First-principles data

| Crystal | Case | Functional | Remark | Result |
|---|---|---|---|---|
| m-HfO2(-111) surface without adsorbates | band of the antisymmetric deformation of CH3 bonded to Si (6 modes per cell) at the reacting site after the step SiMe3Cl → SiMe3* + Cl*, 1.3 nm² cell | rev-vdW-DF2 | such values missed their lab check in r2SCAN+rVV10; the product may have lower forms | intensity-weighted harmonic frequency ΣI_iω_i/ΣI_i 1416 1/cm |
| amorphous Ga2O3 | Ga atom (bonded to 4 O; 3.11 Å from the defect) at interstitial H (charge +1; as a hydroxyl; nearest metals Ga at 2.4 Å, Ga at 2.7 Å, Ga at 3.1 Å, Ga at 3.3 Å and Ga at 3.3 Å) | HSE06 on r2SCAN geometries | such values missed their lab check; a learned potential made the glass | ⁷¹Ga C_Q -22.3 MHz |
| α-cristobalite SiO2(101) slab with 4.9 single Si–OH groups per square nanometer of surface | reaction O-AlEt2* + H2O2 → O-AlEt(OOH)* + C2H6 (co-reactant's ligand exchange; following O-H* + AlEt3 → O-AlEt2* + C2H6; the grafted Al is bonded to one O and one OH of the surface), 1.63 nm² cell | HSE06-D3(BJ)//r2SCAN+rVV10 | not checked against measurements; includes a rearrangement of the surface | adsorption energy E_ads of the reactant (negative = exothermic) -0.89 eV |
| bare amorphous Al2O3 | one impact of a neutral 15 eV Ar atom, incident along the normal, aimed at a point 0.1 Å from the highest Al atom, on a line that passes 0.10 Å from Al 0.5 Å below the top and 1.69 Å from O at the top, slab at 0 K | r2SCAN molecular dynamics | not checked against measurements; one trajectory, not a mean; a learned potential made the glass | angle between the outgoing direction of the reflected Ar and the surface normal 51 deg; deflection angle of the reflected Ar from its incoming direction 129 deg |
| glassy WO3 | reaction W-O + NH3 → W-NH2 + H-O of one molecule with one W-O bond, at one 1.69 Å bond picked as typical, with the attacked W bonded to 6 O, and the leaving O to 1 W | transition-state theory on r2SCAN+rVV10 | not checked against measurements; a learned potential made the glass; other bonds change too; its cells are open ones, with large voids; may be several orders of magnitude too high; the search is unsure in glasses with a metal; the attacked bond doesn't fully break; no tunnelling or back reaction | log10(r/s⁻¹) for the per-bond rate r at 25 °C and an equilibrium gas pressure of 1 bar -22.3 |
| clean Si(001)-2×1 | band of the symmetric Si-Cl stretch of Cl bonded to Si (mixed with the motion of the slab's own bonds; Si-Si stretch of Si bonded to three Cl and Si; the lower in wavenumber of 2 such; one mode per cell) at the reacting site after the step SiHCl3(g) → SiCl3* + H* (at the two atoms of one dimer (bare Si and bare Si)), 2.4 nm² cell | rev-vdW-DF2 | the product may have lower forms; less sure, as it couples to atoms that were held | harmonic vibrational frequency 356 1/cm |
| Cl_i in a-In-Ga-Zn-O (In:Ga:Zn = 5:1:3) | mean over sites | HISS + transition-state theory with r2SCAN prefactors | a learned potential made the glass; not checked against measurements; a lower hop is often missed; one hop doesn't show how mobile it is | log10 of the lowest-barrier hop rate per second, charge -1, Cl moving to another site, at 100 °C -10.2; log10 of the lowest-barrier hop rate per second, charge -1, Cl moving to another site, at 250 °C -3.3; log10 of the lowest-barrier hop rate per second, charge -1, Cl moving to another site, at 400 °C 0.4 |
| amorphous indium-zinc oxide (1:1 In:Zn) | Zn atom (neighbours O at 1.82, 1.90 and 1.93 Å; nearest metal In at 3.02 Å; 2.03 Å from the defect) at an O vacancy (charge +2; the missing O was bonded to 1 In and 2 Zn; nearest metals Zn at 2.0 Å, In at 2.1 Å, Zn at 2.4 Å, Zn at 3.4 Å and Zn at 3.4 Å) | LAK ΔSCF on r2SCAN geometries | not checked against measurements; a learned potential made the glass; includes a lasting rearrangement of the glass; without the cell's charged background, about 0.2 eV higher per unit of positive charge | Zn 2p core-level binding energy shift relative to the Zn average in the defect-free film 0.88 eV |
| C in-diffusion at the N-terminated ε-TaN(10-11) surface | 1.2 C atoms/nm², from its most stable site on the surface to that up to 2.15 Å deep | r2SCAN+rVV10 + harmonic transition-state theory on rescaled rev-vdW-DF2 geometries and vibrations | not checked against measurements; rough, as the saddle is mainly a motion of other atoms | lg(k/s⁻¹) at 200 °C -8.7; lg(k/s⁻¹) at 300 °C -4.9; lg(k/s⁻¹) at 400 °C -2.3 |
| In-Ga-Zn oxide (amorphous, 1:4:1 metal atomic ratio) | O atom (bonded to 1 In and 2 Ga; 3.26 Å from the defect) at interstitial H (charge -1; as a hydroxyl; nearest metals Ga at 2.5 Å, Ga at 2.6 Å, In at 2.8 Å, Ga at 2.8 Å and Ga at 3.6 Å) | HSE06 on r2SCAN geometries | such values missed their lab check; a learned potential made the glass; metals trap two of the electrons, and in HSE06 such forms are almost never as stable as charge +1 | C_Q(¹⁷O) 5.52 MHz |
| the reaction Ru(dmpd)2* + O* → Ru(CH3C(CH)CHC(CH2)CH3)(dmpd)* + OH* on Ru(0001) precovered with 5.0 O per nm² | 1.59 nm² cell, dmpd: 2,4-dimethylpentadienyl | rev-vdW-DF2 | this method missed its lab check on clean surfaces' barriers | ETS − EIS, with the reactants adsorbed separately as the initial state 1.15 eV |
| amorphous gallium-zinc oxide (1:2 Ga:Zn) | Ga atom (bonded to 4 O at 1.83 to 1.88 Å) (the higher in coupling of 2 such), defect-free, quenched sample 6 | HSE06 on r2SCAN geometries | such values missed their lab check; a learned potential made the glass; the sign means little, as η is near 1 | ⁷¹Ga C_Q 12.9 MHz |